CHCHCH adsorbed on NiSi(111) exposing both Ni and Si atoms
functional: rev-vdW-DF2
remark: this method missed its lab check
formation energy (against CH4(g) and H2(g)): 2.45 eV

atomic H adsorbed on Ru(0001) precovered with 9.8 CH per nm², 1.02 nm² cell
functional: r2SCAN+rVV10//rev-vdW-DF2
remark: the same calculation in rev-vdW-DF2 missed its lab check on clean surfaces
formation energy (against H2(g)): -0.59 eV
change in adsorption energy from the clean surface (positive if weaker): 0.14 eV